Simulation summary

ωB97M-V/SMD//B3LYP-D4 run on reaction of the F⁻ anion with Ge(OH)3–OGe(OH)3 (model compound for GeO2) that cleaves the Ge–O linkage in water, 2 additional explicit H₂O, etchant at 1 mol L⁻¹, associative reaction path (remark: this method missed its lab check) finished: maximum Gibbs energy rise from the reactants or any minimum to a later transition state at 25 °C = 57.6 kJ/mol, lg(k/s⁻¹) per bond from Eyring theory at 25 °C and c(etchant) = 1 mol/L = 2.7, log10 of the bimolecular Eyring rate constant per bond (L mol⁻¹ s⁻¹, 25 °C, dilute limit) = 6.2
LC-ωPBE-D3(BJ)/SMD//B3LYP-D4 run on the aqueous cleavage of the Si-O bond of Si(CH2CH2CF3)(CH3)2-OSiH3 (a cluster model of a silylated oxide or low-k film) by HF2⁻, 3 further explicit waters, etchant at 1 mol/L, associative path (remark: this method missed its lab check) finished: maximum Gibbs energy rise from the reactants or any minimum to a later transition state at 25 °C = 93.0 kJ/mol, lg(k/s⁻¹) per bond from Eyring theory at 25 °C and c(etchant) = 1 mol/L = -3.5